AuNbHf2 (space group P4/mmm) by PBEsol+DMFT → maximum dynamically screened moment of a d shell in the paramagnetic state 0.118 μ_B, max. instantaneous d moment 1.743 μ_B, quasiparticle mass enhancement 1.054
LaRuP (space group P4/nmm) by PBEsol+DMFT → maximum dynamically screened moment of a d shell in the paramagnetic state 0.000 μ_B, max. instantaneous d moment 1.456 μ_B, quasiparticle mass enhancement 1.033
BaMn2Sb2 (space group I4/mmm), +3% uniaxial strain along [100], other dimensions held by PBEsol+DMFT (remark: not the ground state) → maximum dynamically screened moment of a d shell in the paramagnetic state 3.601 μ_B, max. instantaneous d moment 3.722 μ_B
Fe5Co (space group Cmmm) by PBEsol+DMFT → maximum dynamically screened moment of a d shell in the paramagnetic state 2.002 μ_B, max. instantaneous d moment 2.463 μ_B
CrB2 (space group P63/mmc) by PBEsol+DMFT → maximum dynamically screened moment of a d shell in the paramagnetic state 0.168 μ_B, max. instantaneous d moment 1.860 μ_B, quasiparticle mass enhancement 1.219
LiFeSn2O6 (space group R3) by PBEsol+DMFT (remark: not the ground state) → maximum dynamically screened moment of a d shell in the paramagnetic state 4.733 μ_B, max. instantaneous d moment 4.758 μ_B
NiSnO3 (space group R-3), -2.25% uniaxial strain along [11-20] by PBEsol+DMFT → maximum dynamically screened moment of a d shell in the paramagnetic state 1.888 μ_B, max. instantaneous d moment 1.919 μ_B
MgTi2CSn (space group P4/mmm) by PBEsol+DMFT → maximum dynamically screened moment of a d shell in the paramagnetic state 0.248 μ_B, max. instantaneous d moment 1.630 μ_B, quasiparticle mass enhancement 1.260